Calculated properties

Crystal, Symmetry, Case, Method, Computed band gap E_g [eV], measured
Ag₃Cu₂Cl₅, "C2/m, No. 12", "-3% biaxial strain in the (010) plane, other dimensions held", DFT (PBEsol), 0.60, -
Ga2Ge4O11, P-1, on the lattice of In2Ge4O11, PBE0@PBE, 4.21, -
YScO3, P63/mmc, -, PW91, 3.28, YScO3 (amorphous): band gap 6.0 eV (film)
Ga₅AlP₆, "C222, No. 21", -2.4% biaxial strain in the (001) plane, HSE06@PBE, 2.02, -
Ga2Al2N3As, Pm, -, r2SCAN meta-GGA, 0.00, -
MgCuPBr, "P4/mmm, No. 123", on the lattice of MgCuAsBr, PBEsol+D3(BJ), 0.00, -
hexagonal lanthanum sesquioxide, -, -, DFT (PBE), 3.86, band gap 6.0 eV
Ga₄N₃P, "P3m1, No. 156", -4.5% biaxial strain in the (10-10) plane, DFT (PBE), 0.00, -